First-principles data

NaSrRhF6 (P312), +2.4% biaxial strain in the (0001) plane by HSE06 → cell parameter a 5.679 Å, unit-cell edge length c 4.996 Å, ρ_calc 3.898 g/cm^3, ⟨d_NN⟩ 2.073 Å, minimum distance from Rh to its nearest neighbors 1.985 Å, longest Rh–neighbour distance in the first coordination sphere 1.985 Å
tetragonal Nb1 Pd1 Ta1 (P4/nmm, tetragonal) by r²SCAN → cell parameter a 3.291 Å, unit-cell edge length c 9.389 Å, ρ_calc 12.42 g/cm^3, ⟨d_NN⟩ 2.748 Å
trigonal C4 Hf1 Si2 Zr1 (P3m1, trigonal) by r²SCAN → cell parameter a 3.327 Å, unit-cell edge length c 11.03 Å, ρ_calc 5.873 g/cm^3, ⟨d_NN⟩ 1.977 Å, minimum distance from Zr to its nearest neighbors 2.109 Å, longest Zr–neighbour distance in the first coordination sphere 2.216 Å
Ta5WMn4 (P4/mmm), at 3 GPa by r²SCAN → cell parameter a 3.069 Å, unit-cell edge length c 15.45 Å, ρ_calc 14.94 g/cm^3, ⟨d_NN⟩ 2.654 Å
tetragonal Bi1 In2 P1 (I-42d, tetragonal) by r²SCAN → cell parameter a 6.341 Å, unit-cell edge length c 12.50 Å, ρ_calc 6.207 g/cm^3, ⟨d_NN⟩ 2.663 Å
rhombohedral N2 Ti1 V1 (R-3m, rhombohedral) by r²SCAN → cell parameter a 2.957 Å, unit-cell edge length c 28.78 Å, ρ_calc 5.796 g/cm^3, ⟨d_NN⟩ 2.075 Å, minimum distance from N to its nearest neighbors 2.058 Å, longest N–neighbour distance in the first coordination sphere 2.122 Å
trigonal Au1 Co2 Cu2 In1 (P3m1, trigonal), at a pressure of 16 GPa by PBEsol → cell parameter a 4.097 Å, unit-cell edge length c 5.087 Å, ρ_calc 12.50 g/cm^3, ⟨d_NN⟩ 2.477 Å, minimum distance from Co to its nearest neighbors 2.474 Å, longest Co–neighbour distance in the first coordination sphere 2.883 Å
Ga7P2As3Sb2 (Cm), at 2 GPa by r²SCAN → cell parameter a 28.74 Å, b 4.022 Å, unit-cell edge length c 5.672 Å, ρ_calc 5.263 g/cm^3, ⟨d_NN⟩ 2.420 Å, minimum distance from As to its nearest neighbors 2.430 Å
monoclinic Mo2 Se6 Sn1 (Cm, monoclinic), under biaxial strain of -2.4% in the (001) plane by r2SCAN+D3(BJ) → cell parameter a 12.64 Å, b 3.339 Å, unit-cell edge length c 10.34 Å, ρ_calc 6.704 g/cm^3, ⟨d_NN⟩ 2.556 Å, minimum distance from Mo to its nearest neighbors 2.497 Å
rhombohedral C2 Ca1 O6 Sn1 (R-3, rhombohedral) by r²SCAN → cell parameter a 5.120 Å, unit-cell edge length c 17.44 Å, ρ_calc 3.506 g/cm^3, ⟨d_NN⟩ 1.521 Å
cubic Cr1 Ir1 Ti1 Zn1 (F-43m, cubic) by PBEsol → cell parameter a 6.041 Å, ρ_calc 10.77 g/cm^3, ⟨d_NN⟩ 2.616 Å, minimum distance from Zn to its nearest neighbors 2.616 Å, longest Zn–neighbour distance in the first coordination sphere 2.616 Å
trigonal Ba1 Mn1 O6 Os1 (P312, trigonal), under biaxial strain of -3% in the (0001) plane by r²SCAN → cell parameter a 4.953 Å, unit-cell edge length c 5.929 Å, ρ_calc 6.307 g/cm^3, ⟨d_NN⟩ 1.968 Å, minimum distance from Os to its nearest neighbors 1.917 Å, longest Os–neighbour distance in the first coordination sphere 1.917 Å